DFT results

formula & case & method & remark & desorption energy of the gaseous product [eV] \\
\hline
clean β-Si$_3$N$_4$(0001) surface & etch step *NH2 + *NH → *N + NH3(g) (NH3 forming from NH2 and a neighbouring NH; once the site has reacted with 3 HBr), in-plane cell area of 1.50 nm² & RPBE//r²SCAN+rVV10 & not checked against measurements; the surface is metastable, as it has a lower form & 1.09 \\